{"compound": "Ti at a Σ = 7 (0001) twist boundary in hcp Ru", "system": "site of lowest segregation energy, one solute atom per 1.33 nm²", "method": "DFT-r2SCAN", "smallest Ti-Ru spacing around the Ti solute [angstrom]": 2.56, "Bader charge of solute Ti [e]": 1.45, "V_Vor(Ti solute) [Å³]": 14.3}